Pb₂PoTe (R-3m); r2SCAN+rVV10; net magnetization: 0.00 μB/atom